{"compound": "ScRh3Si7", "space_group": "R-3c", "method": "optB88-vdW", "average DOS within approximately ±0.4 eV of the Fermi level [states/eV per atom]": 0.233}